Computed values

Crystal  Space group  System  Theory  Remark  Result  measured
KLa2Y2In2N3  #166  -  r2SCAN  the magnetic order is undecided  magnetic moment 0.1 μ_B/atom  -
ordered In0.25Ga0.75Te  #6  -  r²SCAN+rVV10  -  cell volume per atom 32 Å³ per atom  -
t-LaNbO4  -  -  r2SCAN  -  static ε_r 17  LaNbO4 (C2/c): static permittivity 20 (ceramic, at microwave frequency)
CdGa35Al3N39  #146  neutral point defect V_N, N-rich conditions  r2SCAN  -  energy of formation 0.3 eV  -
CaY2Te4  #166  -  DD-r²SCANH with spin-orbit coupling  -  computed E_g 1.8 eV  -
Cd5(SH)S4Cl  #31  -  G₀W₀@r²SCAN  -  computed E_g^G₀W₀ 2.80 eV  -
BaCaTe2  R-3m  (10-14) surface  band alignment in G0W0 (on r²SCAN's bands)  -  ionization energy (G0W0) 5.57 eV; one-shot GW electron affinity at the most stable facet 2.64 eV  -
Al3(NH)(NH2)N2  P21  N vacancy  the study of a defect in HSE06 (on r²SCAN+rVV10's structures)  -  HSE06 donor charge transition level below the conduction band minimum 1.42 eV; acceptor transition level of the defect above the valence band maximum (HSE06) 3.48 eV; distance of the deepest anion-vacancy transition level from the closest band edge in HSE06 1.42 eV  -
Zr4NiPd11  Amm2  -  r2SCAN  -  compression modulus 187 GPa  -
HfTiO4  I-4m2  -  r2SCAN  -  density 6.33 g/cm3; crystal binding energy relative to isolated atoms 7.25 eV/atom  HfTiO4 (Pbcn): density 7.21 g/cm³
Y2Ta2O5N2  #98  -  r2SCAN  -  density 7.72 g/cm3; signed distance to the hull of all other phases (positive above) 42 meV/atom; crystal binding energy relative to isolated atoms 7.30 eV/atom  -
Mn3FeOs4  #123  -  r2SCAN  -  density 15.39 g/cm3; signed distance to the hull of all other phases (positive above) 66 meV/atom; crystal binding energy relative to isolated atoms 5.83 eV/atom; DOS at the Fermi level 0.79 per eV per atom  -
ordered Hf0.25Ti0.75O2  #21  -  r²SCAN+rVV10  -  magnetic moment 0.0 μ_B/atom  -
Ni7CuGe2Si2  P-62m  -  r2SCAN  -  heat of formation -0.4 eV/atom  -
Sr3AcMnFeTi2O12  #141  -  r2SCAN  -  maximum on-site magnetic moment 3.88 μB; μ_0M_s 0.00 T; energy by which FM order is favored over the best competing order -17 meV per magnetic atom  -
Pd3Cu21Ag2Au10  #12  -  PBEsol  -  magnetic moment 0.0 μ_B/atom  -